r2SCAN meta-GGA predicts that the platinum palladium antimonide Pt2PdSb in P4/mmm, tetragonal has an elastic constant (C11) of 214 GPa, an elastic constant (C12) of 202 GPa, an elastic constant (C13) of 166 GPa, an elastic constant (C33) of 232 GPa, an elastic constant (C44) of 10.0 GPa and an elastic constant (C66) of 61.3 GPa.
r2SCAN meta-GGA predicts that intermetallic Fe8Ni in I4/mmm, tetragonal has a plasma frequency of 6.03 eV, a rms Fermi velocity of 6.43 ×10⁵ m/s, a resistivity times mean free path of 10.6 ×10⁻¹⁶ Ω m², a lowest plasma frequency of 5.95 eV, a highest plasma frequency of 6.19 eV and a resistivity times mean free path along best axis of 9.08 ×10⁻¹⁶ Ω m².